First-principles data

* AlGaLa2O6 [C2/m], holes in the valence band: r2SCAN+SOC Seebeck coefficient at 900 K (doping 1e+18 per cm³) 872 μV/K, Seebeck coefficient at 900 K (doping 1e+19 per cm³) 674 μV/K, Seebeck coefficient at 900 K (doping 1e+20 per cm³) 475 μV/K, Seebeck coefficient at 900 K (doping 1e+21 per cm³) 278 μV/K
* monoclinic WMgO4, electrons in the conduction band: HSE06+SOC Seebeck coefficient at 900 K (doping 1e+18 per cm³) -796 μV/K, Seebeck coefficient at 900 K (doping 1e+19 per cm³) -598 μV/K, Seebeck coefficient at 900 K (doping 1e+20 per cm³) -401 μV/K, Seebeck coefficient at 900 K (doping 1e+21 per cm³) -212 μV/K
* Tl4O3 [P21/m], electrons in the conduction band: HSE06+SOC Seebeck coefficient at 900 K (doping 1e+18 per cm³) -545 μV/K, Seebeck coefficient at 900 K (doping 1e+19 per cm³) -351 μV/K, Seebeck coefficient at 900 K (doping 1e+20 per cm³) -177 μV/K
* Zn2GeTe4 [I-42m], holes in the valence band: r2SCAN+SOC (remark: The undoped crystal's own electrons and holes change the coefficient by 10 μV/K or more up to 10¹⁸ per cm³ at 600 K and up to 10¹⁹ at 900 K, and the second set's often at heavier doping and lower temperature too. Those values hang on the gap, and on giving electrons and holes the same relaxation time. r2SCAN usually makes a gap too narrow. HSE06 gives these bands a gap of 0.88 eV) Seebeck coefficient at 900 K (doping 1e+18 per cm³) 81 μV/K, Seebeck coefficient at 900 K (doping 1e+19 per cm³) 341 μV/K, Seebeck coefficient at 900 K (doping 1e+20 per cm³) 250 μV/K, Seebeck coefficient at 900 K (doping 1e+21 per cm³) 98 μV/K
* Nb2Ca2O7 [Fd-3m], holes in the valence band: HSE06+SOC Seebeck coefficient at 900 K (doping 1e+18 per cm³) 816 μV/K, Seebeck coefficient at 900 K (doping 1e+19 per cm³) 618 μV/K, Seebeck coefficient at 900 K (doping 1e+20 per cm³) 420 μV/K, Seebeck coefficient at 900 K (doping 1e+21 per cm³) 222 μV/K
* W3MoSe4S4 [P3m1], electrons: HSE06+SOC Seebeck coefficient at 900 K (doping 1e+18 per cm³) -577 μV/K, Seebeck coefficient at 900 K (doping 1e+19 per cm³) -410 μV/K, Seebeck coefficient at 900 K (doping 1e+20 per cm³) -217 μV/K, Seebeck coefficient at 900 K (doping 1e+21 per cm³) -90 μV/K
* SbB3O6 [C2], electrons in the conduction band: HSE06+SOC Seebeck coefficient at 900 K (doping 1e+18 per cm³) -635 μV/K, Seebeck coefficient at 900 K (doping 1e+19 per cm³) -437 μV/K, Seebeck coefficient at 900 K (doping 1e+20 per cm³) -245 μV/K, Seebeck coefficient at 900 K (doping 1e+21 per cm³) -96 μV/K
* GeAsSe [C2/m], electrons: r2SCAN+SOC (remark: The undoped crystal's own electrons and holes change the coefficient by 10 μV/K or more up to 10¹⁸ per cm³ at 600 K and up to 10¹⁹ at 900 K, and the second set's often at heavier doping and lower temperature too. Those values hang on the gap, and on giving electrons and holes the same relaxation time. r2SCAN usually makes a gap too narrow. HSE06 gives these bands a gap of 1.06 eV) Seebeck coefficient at 900 K (doping 1e+18 per cm³) -157 μV/K, Seebeck coefficient at 900 K (doping 1e+19 per cm³) -399 μV/K, Seebeck coefficient at 900 K (doping 1e+20 per cm³) -294 μV/K, Seebeck coefficient at 900 K (doping 1e+21 per cm³) -111 μV/K
* Al(OH)2Cl·2H2O [C2/c], holes in the valence band: r2SCAN+SOC (remark: The holes are so heavy that they may hop rather than move in bands, which the calculation assumes) Seebeck coefficient at 900 K (doping 1e+18 per cm³) 852 μV/K, Seebeck coefficient at 900 K (doping 1e+19 per cm³) 654 μV/K, Seebeck coefficient at 900 K (doping 1e+20 per cm³) 455 μV/K, Seebeck coefficient at 900 K (doping 1e+21 per cm³) 255 μV/K
* PtAg2F6 [R-3], electrons in the conduction band: HSE06+SOC Seebeck coefficient at 900 K (doping 1e+18 per cm³) -844 μV/K, Seebeck coefficient at 900 K (doping 1e+19 per cm³) -646 μV/K, Seebeck coefficient at 900 K (doping 1e+20 per cm³) -447 μV/K, Seebeck coefficient at 900 K (doping 1e+21 per cm³) -247 μV/K
* Sc2OSe2 [C2/m], holes: HSE06+SOC Seebeck coefficient at 900 K (doping 1e+18 per cm³) 650 μV/K, Seebeck coefficient at 900 K (doping 1e+19 per cm³) 453 μV/K, Seebeck coefficient at 900 K (doping 1e+20 per cm³) 267 μV/K, Seebeck coefficient at 900 K (doping 1e+21 per cm³) 122 μV/K
* TaBiF8 [P21/m], electrons in the conduction band: HSE06+SOC Seebeck coefficient at 900 K (doping 1e+18 per cm³) -760 μV/K, Seebeck coefficient at 900 K (doping 1e+19 per cm³) -562 μV/K, Seebeck coefficient at 900 K (doping 1e+20 per cm³) -364 μV/K, Seebeck coefficient at 900 K (doping 1e+21 per cm³) -167 μV/K
* ZnN6 [C2], holes in the valence band: HSE06+SOC Seebeck coefficient at 900 K (doping 1e+18 per cm³) 785 μV/K, Seebeck coefficient at 900 K (doping 1e+19 per cm³) 587 μV/K, Seebeck coefficient at 900 K (doping 1e+20 per cm³) 390 μV/K, Seebeck coefficient at 900 K (doping 1e+21 per cm³) 205 μV/K
* AgCaP [P-62m], electrons in the conduction band: r2SCAN+SOC (remark: The undoped crystal's own electrons and holes change the coefficient by 10 μV/K or more up to 10¹⁸ per cm³ at 300 K, up to 10¹⁹ at 600 K and up to 10¹⁹ at 900 K, and the second set's often at heavier doping and lower temperature too. Those values, of which some even have their sign reversed, hang on the gap, and on giving electrons and holes the same relaxation time. r2SCAN usually makes a gap too narrow. HSE06 gives these bands a gap of 0.18 eV) Seebeck coefficient at 900 K (doping 1e+18 per cm³) 7 μV/K, Seebeck coefficient at 900 K (doping 1e+19 per cm³) -45 μV/K, Seebeck coefficient at 900 K (doping 1e+20 per cm³) -84 μV/K
* SnICl [Pnma], holes in the valence band: HSE06+SOC Seebeck coefficient at 900 K (doping 1e+18 per cm³) 773 μV/K, Seebeck coefficient at 900 K (doping 1e+19 per cm³) 575 μV/K, Seebeck coefficient at 900 K (doping 1e+20 per cm³) 376 μV/K, Seebeck coefficient at 900 K (doping 1e+21 per cm³) 179 μV/K
* BiF3 [Pnma], electrons in the conduction band: r2SCAN+SOC Seebeck coefficient at 900 K (doping 1e+18 per cm³) -810 μV/K, Seebeck coefficient at 900 K (doping 1e+19 per cm³) -611 μV/K, Seebeck coefficient at 900 K (doping 1e+20 per cm³) -413 μV/K, Seebeck coefficient at 900 K (doping 1e+21 per cm³) -215 μV/K
* Cu2Te2Se5 [C2/m], electrons in the conduction band: r2SCAN+SOC (remark: The undoped crystal's own electrons and holes change the coefficient by 10 μV/K or more up to 10²⁰ per cm³ at 300 K, up to 10²¹ at 600 K and up to 10²¹ at 900 K, and the second set's often at heavier doping and lower temperature too. Those values, of which some even have their sign reversed, hang on the overlap, and on giving electrons and holes the same relaxation time. r2SCAN can close a real gap) Seebeck coefficient at 900 K (doping 1e+18 per cm³) 12 μV/K, Seebeck coefficient at 900 K (doping 1e+19 per cm³) 11 μV/K, Seebeck coefficient at 900 K (doping 1e+20 per cm³) 5 μV/K, Seebeck coefficient at 900 K (doping 1e+21 per cm³) -42 μV/K
* Ag3NbS4 [P-43m], electrons: HSE06+SOC Seebeck coefficient at 900 K (doping 1e+18 per cm³) -758 μV/K, Seebeck coefficient at 900 K (doping 1e+19 per cm³) -559 μV/K, Seebeck coefficient at 900 K (doping 1e+20 per cm³) -362 μV/K, Seebeck coefficient at 900 K (doping 1e+21 per cm³) -167 μV/K
* BiAlPd2Zr2 [I-42d], electrons in the conduction band: HSE06+SOC Seebeck coefficient at 900 K (doping 1e+18 per cm³) -282 μV/K, Seebeck coefficient at 900 K (doping 1e+19 per cm³) -414 μV/K, Seebeck coefficient at 900 K (doping 1e+20 per cm³) -281 μV/K, Seebeck coefficient at 900 K (doping 1e+21 per cm³) -116 μV/K
* HgAg2GeO4 [Fmm2], electrons in the conduction band: HSE06+SOC Seebeck coefficient at 900 K (doping 1e+18 per cm³) -401 μV/K, Seebeck coefficient at 900 K (doping 1e+19 per cm³) -276 μV/K, Seebeck coefficient at 900 K (doping 1e+20 per cm³) -113 μV/K
* CsSb2S4 [P-1], electrons in the conduction band: r2SCAN+SOC Seebeck coefficient at 900 K (doping 1e+18 per cm³) -619 μV/K, Seebeck coefficient at 900 K (doping 1e+19 per cm³) -421 μV/K, Seebeck coefficient at 900 K (doping 1e+20 per cm³) -227 μV/K, Seebeck coefficient at 900 K (doping 1e+21 per cm³) -69 μV/K
* hexagonal GaTe [P63/mmc], holes in the valence band: HSE06+SOC Seebeck coefficient at 900 K (doping 1e+18 per cm³) 401 μV/K, Seebeck coefficient at 900 K (doping 1e+19 per cm³) 309 μV/K, Seebeck coefficient at 900 K (doping 1e+20 per cm³) 134 μV/K
* Zr2Sr3O7 [I4/mmm], electrons in the conduction band: r2SCAN+SOC Seebeck coefficient at 900 K (doping 1e+18 per cm³) -609 μV/K, Seebeck coefficient at 900 K (doping 1e+19 per cm³) -411 μV/K, Seebeck coefficient at 900 K (doping 1e+20 per cm³) -220 μV/K, Seebeck coefficient at 900 K (doping 1e+21 per cm³) -70 μV/K
* rock-salt CaSe [Fm-3m], electrons: HSE06+SOC Seebeck coefficient at 900 K (doping 1e+18 per cm³) -630 μV/K, Seebeck coefficient at 900 K (doping 1e+19 per cm³) -432 μV/K, Seebeck coefficient at 900 K (doping 1e+20 per cm³) -240 μV/K, Seebeck coefficient at 900 K (doping 1e+21 per cm³) -84 μV/K
* SnPb7Te8 [Fm-3m], electrons in the conduction band: HSE06+SOC Seebeck coefficient at 900 K (doping 1e+18 per cm³) -54 μV/K, Seebeck coefficient at 900 K (doping 1e+19 per cm³) -116 μV/K, Seebeck coefficient at 900 K (doping 1e+20 per cm³) -127 μV/K
* SnCa5S6 [C2/m], electrons in the conduction band: r2SCAN+SOC Seebeck coefficient at 900 K (doping 1e+18 per cm³) -651 μV/K, Seebeck coefficient at 900 K (doping 1e+19 per cm³) -453 μV/K, Seebeck coefficient at 900 K (doping 1e+20 per cm³) -259 μV/K, Seebeck coefficient at 900 K (doping 1e+21 per cm³) -89 μV/K
* InScCu2O4 [P-3m1], holes in the valence band: HSE06+SOC Seebeck coefficient at 900 K (doping 1e+18 per cm³) 872 μV/K, Seebeck coefficient at 900 K (doping 1e+19 per cm³) 674 μV/K, Seebeck coefficient at 900 K (doping 1e+20 per cm³) 475 μV/K, Seebeck coefficient at 900 K (doping 1e+21 per cm³) 276 μV/K
* Ca2SeS [R-3m], electrons: r2SCAN+SOC Seebeck coefficient at 900 K (doping 1e+18 per cm³) -644 μV/K, Seebeck coefficient at 900 K (doping 1e+19 per cm³) -446 μV/K, Seebeck coefficient at 900 K (doping 1e+20 per cm³) -252 μV/K, Seebeck coefficient at 900 K (doping 1e+21 per cm³) -94 μV/K
* Al2BaTe2Se2 [Cccm], electrons in the conduction band: r2SCAN+SOC Seebeck coefficient at 900 K (doping 1e+18 per cm³) -556 μV/K, Seebeck coefficient at 900 K (doping 1e+19 per cm³) -360 μV/K, Seebeck coefficient at 900 K (doping 1e+20 per cm³) -186 μV/K, Seebeck coefficient at 900 K (doping 1e+21 per cm³) -93 μV/K
* ordered Sr0.2Ca0.8Se [C2/m], holes in the valence band: HSE06+SOC Seebeck coefficient at 900 K (doping 1e+18 per cm³) 632 μV/K, Seebeck coefficient at 900 K (doping 1e+19 per cm³) 434 μV/K, Seebeck coefficient at 900 K (doping 1e+20 per cm³) 243 μV/K, Seebeck coefficient at 900 K (doping 1e+21 per cm³) 93 μV/K
* ErPdSb [F-43m], electrons: r2SCAN+SOC (remark: The undoped crystal's own electrons and holes change the coefficient by 10 μV/K or more up to 10¹⁸ per cm³ at 300 K, up to 10²⁰ at 600 K and up to 10²⁰ at 900 K, and the second set's often at heavier doping and lower temperature too. Those values, of which some even have their sign reversed, hang on the gap, and on giving electrons and holes the same relaxation time. In the DFT code and without spin-orbit coupling, HSE06 gives these bands a gap of 0.43 eV) Seebeck coefficient at 900 K (doping 1e+18 per cm³) 16 μV/K, Seebeck coefficient at 900 K (doping 1e+19 per cm³) -21 μV/K, Seebeck coefficient at 900 K (doping 1e+20 per cm³) -227 μV/K, Seebeck coefficient at 900 K (doping 1e+21 per cm³) -132 μV/K
* Pb2(C2O4)Cl2 [C2/m], electrons: HSE06+SOC Seebeck coefficient at 900 K (doping 1e+18 per cm³) -766 μV/K, Seebeck coefficient at 900 K (doping 1e+19 per cm³) -568 μV/K, Seebeck coefficient at 900 K (doping 1e+20 per cm³) -370 μV/K, Seebeck coefficient at 900 K (doping 1e+21 per cm³) -172 μV/K